Simulation summary

1. Mg8SeTe7 (Pmm2): hybrid DFT (HSE06) volume 32.7 Å³ per atom